## Zr3Fe2Ni (I4/mmm)
SevenNet-l3i5 (machine-learned potential) results
ΔHf: -0.29 eV/atom

## Pb2MgSTeSe (Cm)
MACE-MPA-0 (machine-learned potential) results
lowest optical phonon frequency at Γ (imaginary shown as negative): 32.99 cm⁻¹

## MnCo2B4 (Immm)
HSE06 hybrid DFT results
net spin moment: 0.55 μ_B/atom

## Li8ZrSnO8 (Amm2)
DFT (PBEsol) results
V/N: 10.5 Å³/atom

## LiCuZnHfS4 (P222), -1% uniaxial strain along [010]
r2SCAN meta-GGA results
electron band mass: 0.52 m_0

## WNi8 (I4/mmm)
r2SCAN meta-GGA results
mean density of states in a window of roughly ±0.2 eV centred on EF: 1.180 states/eV per atom
modulus of rigidity (Hill average): 97.93 GPa
Young's modulus E in the Hill approximation: 259.2 GPa
elastic modulus C11: 410.0 GPa
elastic modulus C12: 115.0 GPa
elastic modulus C13: 207.8 GPa

## Rb3KBe2Pb2 (Pm)
r2SCAN meta-GGA results
electron band mass: 0.25 m_0

## LiAlO2 (P63/mmc), at 12 GPa
r2SCAN meta-GGA results
harmonic mean of the directional hole effective masses: 1.223 m_0